DFT results

compound & space group & functional & plasma energy [eV] & rms Fermi velocity ⟨v_F²⟩^(1/2) [×10⁵ m/s] & interconnect figure of merit ρλ [×10⁻¹⁶ Ω m²] & minimum plasma energy ħω_p [eV] & maximum Drude plasma frequency [eV] & electrical resistivity times electron mean free path (ρ·λ) for transport along the best axis [×10⁻¹⁶ Ω m²] \\
\hline
PrMgRh & Pnma & r2SCAN & 3.47 & 4.57 & 20.4 & 2.90 & 3.88 & 15.6 \\
ZrNbB$_{2}$ & Amm2 & r2SCAN & 4.62 & 5.40 & 13.0 & 3.25 & 6.41 & 7.00 \\